Computed values

[DFT (r2SCAN)] GaN:Y (33.3 cat%), layered hexagonal structure with the layers fixed flat, unstressed, disorder represented by a single Ga₃₂Y₁₆N₄₈ quasirandom cell (remark: not checked against measurements): lattice constant a = 3.542 Å, c-axis length = 4.843 Å
[ωB97X-D3(BJ)] gaseous ZnClBr, name: bromochlorozinc: zero-point vibrational energy = 0.059 eV